First-principles data

4H-SiC (P63mc), S on C's site next to Ti on Si's site, in its lowest form at each charge by hybrid DFT (HSE06) (remark: not checked against measurements) => CTL (+2/+1) referenced to the valence band edge, cell volume changed hydrostatically by -1.5% 1.945 eV, CTL (+2/+1) referenced to the valence band edge, cell volume changed hydrostatically by +1.5% 1.884 eV, thermodynamic transition level ε(+2/+1) relative to the valence band maximum under -2% biaxial strain in the (001) plane 1.867 eV, thermodynamic transition level ε(+2/+1) relative to the valence band maximum under +2% biaxial strain in the (001) plane 1.771 eV, (+2/+1) charge transition level above the VBM at -1% strain under uniaxial stress along [100], most favorable defect orientation 1.842 eV, (+2/+1) charge transition level above the VBM at +1% strain under uniaxial stress along [100], most favorable defect orientation 1.858 eV
bimolecular surface reaction of WF<sub>6</sub> and AlH<sub>2</sub> adsorbates to WF<sub>5</sub> and AlH<sub>2</sub>F adsorbates on the (110) face of tungsten by harmonic transition-state theory on optB88-vdW//rev-vdW-DF2 (remark: the same calculation in rev-vdW-DF2 missed its lab check on barriers; the path may rise further; only an estimate, as no saddle converged) => log10 of the reverse rate coefficient in s⁻¹ per surface site at 300 °C, for unit coverages of the reacting species -20.3
cubic BN, substitutional carbon impurity at the nitrogen site adjacent to a substitutional carbon impurity at the boron site, charge +1, spin 1/2, about Cs symmetry, nucleus: C with 1 C at 1.50 Å and 3 B at 1.59 to 1.72 Å, part of the defect and with the most spin by hybrid DFT (HSE06) => ¹³C hyperfine tensor eigenvalue with the smallest absolute value -21.9 MHz, ¹³C hyperfine tensor eigenvalue with the second-largest absolute value -22.2 MHz, A(¹³C) principal value (largest in magnitude) 91.7 MHz, core-polarization correction to the ¹³C Fermi-contact hyperfine coupling -42.5 MHz
[Ti(C<sub>2</sub>H<sub>3</sub>O<sub>2</sub>)<sub>2</sub>(OH)<sub>3</sub>]⁻ in aqueous solution, distorted octahedral, singlet, ligand bound by 3 carboxyl O; ligand, in any protonation state: acetate by B3LYP-D4/C-PCM with no outer waters => O–H bond length for the most positively charged H 0.969 Å, zero-point vibrational energy 365.9 kJ mol⁻¹, number of atoms directly bonded to the titanium atom 6
alpha-Al<sub>2</sub>O<sub>3</sub>, interstitial copper atom, total magnetic moment 2 μB for q = +3 and 1 μB for q = +2 by hybrid DFT (HSE06) (remark: such values missed their lab check) => relaxation energy in charge state +3, from the equilibrium geometry of charge state +2 1.19 eV, S (q = +3, from the q = +2 geometry) 16, effective vibrational energy ħΩ of the charge +3 state along the +3/+2 configuration coordinate 64 meV, relaxation energy in charge state +2, from the equilibrium geometry of charge state +3 1.29 eV, S (q = +2, from the q = +3 geometry) 17, effective vibrational energy ħΩ of the charge +2 state along the +3/+2 configuration coordinate 66 meV
amorphous In-Ga-O with In:Ga = 1:1, O atom (neighbours Ga at 1.83 Å (which has 3 O), In at 2.10 Å (6 O), In at 2.45 Å (6 O); 2.99 Å from the defect) at an O vacancy (charge +1; the missing O was bonded to 1 In and 2 Ga; nearest metals Ga at 1.6 Å, In at 2.1 Å, Ga at 2.8 Å, In at 3.4 Å and Ga at 3.5 Å) by LAK on r²SCAN geometries (remark: a learned potential made the glass) => s contribution to the local spin moment in the PAW sphere 0.004 electrons, p-electron spin moment of the atom within its PAW sphere 0.081 electrons
homogeneous gas reaction HfI<sub>4</sub> + SiCl<sub>3</sub> → HfI<sub>3</sub> + SiCl<sub>3</sub>I (abstraction route) by transition-state theory with Eckart tunneling on PW6B95-D3(BJ)//ωB97X-D3(BJ) (remark: not checked against measurements; part of the path wasn't followed, so the barrier may be higher; strong spin-orbit coupling is left out) => common logarithm of the high-pressure limiting rate coefficient in cm³ molecule⁻¹ s⁻¹ at 100 °C -17.0, common logarithm of the high-pressure limiting rate coefficient in cm³ molecule⁻¹ s⁻¹ at 200 °C -16.0, common logarithm of the high-pressure limiting rate coefficient in cm³ molecule⁻¹ s⁻¹ at 300 °C -15.7, common logarithm of the high-pressure limiting rate coefficient in cm³ molecule⁻¹ s⁻¹ at 400 °C -15.5
rearranged form of bare monoclinic HfO2(001), then modified (added HCl: 0.9 per nm²), recoil ejection of OH from the surface, T = 0 K, supercell area 1.06 nm², one trajectory following a 7.646 eV outward normal recoil of the whole OH species, with its O atom 0.94 Å deeper than the topmost atom and 2 O–Hf bonds to the surface by r²SCAN molecular dynamics => normal kinetic energy of OH at 73.22 fs 0.73 eV
loss of one H atom from adsorbed Si<sub>2</sub>H<sub>6</sub> to the Mo(321) surface, leaving SiH<sub>3</sub>SiH<sub>2</sub>* and H*, at a silicon precoverage of 5.4 atoms per nm², surface cell area 1.11 nm² by harmonic transition-state theory on optB88-vdW//rev-vdW-DF2 (remark: the same calculation in rev-vdW-DF2 missed its lab check on clean surfaces' barriers; an adsorbate has partly split; it may split as it lands) => log10(k<sub>1</sub>/s⁻¹), forward step, T = 200 °C 11.6, log10(k<sub>1</sub>/s⁻¹), forward step, T = 300 °C 11.9, log10(k<sub>1</sub>/s⁻¹), forward step, T = 400 °C 12.1
Li/P co-substituted AlN in the layered hexagonal phase, kept flat, with cation-site fractions of 4.17% and 4.17%, respectively, stress-free, Al<sub>44</sub>Li<sub>2</sub>P<sub>2</sub>N<sub>48</sub> SQS supercell, one configuration by r²SCAN+rVV10 (remark: not checked against measurements) => a lattice parameter 3.282 Å, cell length c 4.130 Å
6-atom Mn cluster on the bare ZrN(100) surface, minimum-energy piled-up or vertical arrangement by r²SCAN+rVV10 => minimum Mn–Mn distance within the cluster 2.52 Å, shortest distance to a surface N atom 1.97 Å, q<sub>B</sub>(cluster) -0.23 e, Hirshfeld-partitioned net spin moment on the supported cluster 7.2 Bohr magnetons, adhesion energy from a single-point free-cluster reference at the supported geometry (positive if bound) 9.61 eV
amorphous In-Zn oxide (In:Zn = 2:1), O atom (bonded to 2 In and 1 Zn; 3.16 Å from the defect) at an O vacancy holding one H (charge +1; as H on metal; the missing O was bonded to 2 In and 2 Zn; nearest metals Zn at 1.8 Å, Zn at 2.0 Å, In at 2.1 Å, In at 3.0 Å and In at 3.7 Å) by HSE06 on r²SCAN geometries (remark: such values missed their lab check; a learned potential made the glass; includes a lasting rearrangement of the glass) => NQCC C_Q for ¹⁷O 4.75 MHz
antiferrodistortive SrTiO<sub>3</sub>, substitutional silver impurity at the titanium site, charge -2, spin 1/2, about Ci symmetry, nucleus: O with 2 Ti at 1.88 to 2.01 Å and 2 Sr at 2.57 to 2.65 Å, 5.9 Å from the atom with the most spin, mean of 2 alike by r²SCAN on HSE06 geometries (remark: some of the distortion may be the host's own) => e²qQ/h for ¹⁷O -0.68 MHz, Voronoi spin population of the atom 0.005 electrons
Ni(CH<sub>3</sub>N(CH<sub>3</sub>)CH<sub>2</sub>CHN(CH<sub>3</sub>)CH<sub>3</sub>)Cl<sub>2</sub> on Al-terminated NiAl(100) by rev-vdW-DF2 (remark: some starts fell apart, so it may be short-lived) => net Bader charge of the adsorbate -3.12 e, work-function difference between the surface with and without the adsorbate, one adsorbate per 1.49 nm² -0.80 eV, highest harmonic vibrational frequency of the adsorbate 3059 1/cm
tetragonal (P42/nmc) HfO<sub>2</sub> co-doped with 12.5 at.% Sc and 6.25 at.% W (cation basis), stress-free, Hf<sub>26</sub>Sc<sub>4</sub>W<sub>2</sub>O<sub>64</sub> SQS supercell, one configuration by DFT (r2SCAN) (remark: not checked against measurements; the tetragonal cell is distorted, and is tetragonal only on average) => short lattice constant of the pseudocubic cell 5.054 Å, intermediate pseudocubic lattice parameter 5.081 Å, longest pseudocubic lattice constant 5.184 Å
the reaction Al(Me-amd)(C2H5)2* → Al(Me-amd)(C2H5)* + C2H5* on Al-terminated Ni2Al3(10-11), Me-amd: N,N'-dimethylacetamidinate by harmonic transition-state theory on rev-vdW-DF2 (remark: this method missed its lab check on barriers; further bonds break past the saddle) => log10(k<sub>1</sub>/s⁻¹), forward step, T = 200 °C 6.5, log10(k<sub>1</sub>/s⁻¹), forward step, T = 300 °C 7.8, log10(k<sub>1</sub>/s⁻¹), forward step, T = 400 °C 8.7, log10 of the reverse rate coefficient in s⁻¹ per surface site at 300 °C, for unit coverages of the reacting species -0.7, log10 of the fraction of gas-phase collisions with the surface that lead to reaction at 300 °C 0.0
a free-standing (001) film of 3 cation layers cut from polar orthorhombic (Pca21) Hf0.5Zr0.5O2, polar axis c, Hf and Zr in alternate planes, 1×2 cell, with 1 × (O²⁻ added on the positive face and O²⁻ taken off on the negative face) per 53 Å² cell by one-shot HSE06 on r²SCAN+rVV10 orbitals and geometries (remark: not checked against measurements; it may have no barrier to the lower form; only metastable; the k-mesh can miss a band edge) => ionization energy at the positive polar face 8.65 eV, ionisation energy at the polarisation's negative face 7.89 eV, electron affinity of the positive polar surface 4.10 eV, P− surface electron affinity 3.34 eV, theoretical electronic band gap (counting any surface states) 4.55 eV
a Si vacancy near the interface of pseudomorphic Si0.5Ge0.5 on Si(001), 7.5 Å into the Si from interface 1, at a site bonded to 4 Si by TASK (remark: one site in one model; shallow levels aren't counted) => most stable defect charge state with the Fermi energy at the valence-band maximum of Si<sub>0.5</sub>Ge<sub>0.5</sub> 0.00 e, stable charge state at the CBM of Si<sub>0.5</sub>Ge<sub>0.5</sub> -2 e
NiSi2 (Fm-3m), K migration by the vacancy mechanism, on Si's site, paired with a vacancy of Si by DFT (r2SCAN) => Bader atomic charge of potassium in the transition-state configuration 0.57 e, transition-state potassium magnetic moment 0 Bohr magnetons, V<sub>rel</sub> (saddle point) 9.4 Å3, minimum K-Ni distance at the transition state 2.44 Å, minimum K-Si distance at the transition state 2.80 Å
gas-phase reaction MoOF4 + Si(NH2)(OSiH3)3 → MoO(NHSi(OSiH3)3)F3 + HF, second reactant: a molecular model of an amino group on oxide; surface modeled: silicon oxynitride by ωB97X-D3(BJ) (remark: the new group bends back onto the metal, which a surface may not allow) => entropy of reaction at 298 K and 1 bar -59.0 J/(mol K)
the aqueous cleavage of the Si-O bond of Si(CH3)(OH)2-OSiH3 (a cluster model of a low-k organosilicate) by acid hydrolysis with H3O⁺, no further explicit waters, etchant at 1 mol/L, associative path by LC-ωPBE-D3(BJ)/SMD//B3LYP-D4 (remark: this method missed its lab check; the change with temperature is unreliable; with so few waters the barrier may be far off) => base-10 logarithm of the per-bond Eyring rate in s⁻¹ at 80 °C and an etchant concentration of 1 mol L⁻¹ 1.6, base-10 logarithm of the per-bond Eyring rate in s⁻¹ at 160 °C and an etchant concentration of 1 mol L⁻¹ 3.5
pristine (010) facet of Pnma NiSi (smallest lattice constant b), Cl atom (in Cl3Nb; bonded to Nb, and to Ni of the surface) of reacted NbCl5 (split into Cl3Nb (on Ni and Si), Cl (on Si) and Cl (on Ni and Si)), adsorbed at an areal density of 0.89/nm² by r²SCAN+rVV10 (remark: the thin slab distorts; the surface is metastable, as it has a lower form; other products may be lower) => d_Cl-Nb 2.43 Å, d(Cl–Ni_surf) 2.33 Å, perpendicular height above the outermost heavy atom of the adsorbate-free substrate 2.4 Å
reactant complex of the gas-phase ligand exchange Ir(hfac)(CO)2 + AlCl3 → IrCl(CO)2 + Al(hfac)Cl2, singlet; hfac: hexafluoroacetylacetonate by PBE0-D3(BJ)//ωB97X-D3(BJ) (remark: not checked against measurements) => enthalpy minus the summed enthalpies of the isolated reactants, all at 298 K -52.1 kJ mol⁻¹
Ni at the coincidence interface of Cu(111) with two sheets of graphene, one solute in every 0.66 nm², 12:13 surface cells coincident, 16.1° twist, graphene lattice strained by -1.5% and -1.5% by r²SCAN+rVV10 (remark: not checked against measurements; an idealized interface, with no sites tried inside the graphene) => segregation energy at the most stable site, relative to a substitutional site in bulk Cu (negative = favorable segregation) 0.02 eV
a-SiO<sub>2</sub> (1.4 free OH nm⁻²), etch step (*O)3SiF + HF(g) + H2O(g) → (*O)2SiF2 + *OH + H2O(g) (HF breaking the Si-O back bond, with H2O as the proton's relay), at the Si atom initially bonded to one F (1.58 Å) and three O (1.63, 1.63, 1.65 Å), 1.65 Å bond cleaved, 1.45 nm² surface cell by HSE06-D3(BJ)//r²SCAN+rVV10 with a ωB97M-V cluster correction (remark: not checked against measurements; one patch of a glass that a learned potential made; one site of one small amorphous model; the surface is metastable, as it has a lower form) => coadsorption energy E<sub>coads</sub> of both reactant molecules (negative = bound) -0.99 eV
(110)-oriented ZnF<sub>2</sub> surface, reaction Zn* + 2 F* + CF3COOH(g) → Zn vacancy + ZnF(CF3COO)(g) + HF(g) at a top Zn atom (originally bonded to 5 F), 1.65 nm² surface cell by RPBE//r²SCAN+rVV10 (remark: r2SCAN+rVV10 missed its lab check on which materials etch) => overall energy of reaction per atom etched 1.84 eV
amorphous In-Ga-O with In:Ga = 3:1, O atom (bonded to 2 In and 1 Ga at 1.85 to 2.33 Å), pristine structure from quench run 7 by LAK on r²SCAN geometries (remark: such values missed their lab check; a learned potential made the glass) => NQCC C_Q for ¹⁷O 5.01 MHz
amorphous In-Ga-O with In:Ga = 2:1, O atom (bonded to 3 In; 3.95 Å from the defect) at an O vacancy (charge 0; the missing O was bonded to 2 In and 1 Ga; nearest metals Ga at 1.6 Å, In at 2.0 Å, In at 2.6 Å, In at 3.1 Å and In at 3.4 Å) by HSE06 on r²SCAN geometries (remark: such values missed their lab check; a learned potential made the glass) => NQCC C_Q for ¹⁷O 5.86 MHz
Ge(100)-(2×1):H,OH (one OH and one H per dimer, every OH on the same side of the row) after substituting Cl for 1.6 OH per nm², 1.28 nm² surface cell by HSE06//r²SCAN+rVV10 (remark: r2SCAN+rVV10 missed its lab check on level shifts) => vacuum-level shift ΔE<sub>vac</sub> from the unmodified surface, with the slab-interior potential as reference 0.59 eV
HfN (Fm-3m, cubic), interstitial phosphorus atom, ground-state configuration, P kicks out N and occupies its site, 1 N neighbours, host N off lattice sites by DFT (r2SCAN) => P vibrational energy ħω (lowest of three modes, frozen host lattice) 59 meV, ħω_2 of P in the frozen host (ω<sub>1</sub> ≤ ω<sub>2</sub> ≤ ω<sub>3</sub>) 59 meV, highest P vibrational frequency ħω in the rigid-lattice approximation 70 meV
substrate-free film of 8 cation layers cut parallel to (110) from crystalline GeO<sub>2</sub> of the α-PbO<sub>2</sub> structure type (Pbcn), bare slab, Miller indices for a 4.3 × 5.3 × 4.8 Å cell by one-shot HSE06 on r²SCAN+rVV10 orbitals and geometries (remark: not checked against measurements; the k-mesh can miss a band edge) => E<sub>ea</sub> relative to the bulk conduction-band edge (mean of both sides) 5.21 eV
bare (0001) surface of β-Si<sub>3</sub>N<sub>4</sub>, band of the C-C stretch of CH3 bonded to C (mixed with the N-C stretch of CH2 bonded to C and N; the 3rd highest in wavenumber of 3 such; one mode per cell) at the reacting site after the step Hf(NEtMe)4 → Hf(NEtMe)3* + NEtMe*, cell area 1.5 nm² by rev-vdW-DF2 (remark: such values missed their lab check in r2SCAN+rVV10; the product may have lower forms) => ν̃_harm 891 1/cm